Simulation summary

crystal; symmetry; system; method; density of states within about 0.4 eV of the Fermi energy [states/eV per atom]
HfZr2N3; P-3m1; C substituting for N (next to 3 Hf and 3 Zr), 1 in 12; r2SCAN; 0.293